DFT results

With r2SCAN+rVV10, we obtain for a freestanding (101)-oriented HfO2 thin film 8 cation layers thick, cut from the ferroelectric orthorhombic Pca2_1 phase (polar axis along c, 3 HCl adsorbed on each surface per 36 Å² cell) (remark: not checked against measurements; it may have no barrier to the lower form; only metastable) a spacing between cation layers 7 and 8 (counted from the polarization's positive face) of 1.920 Å.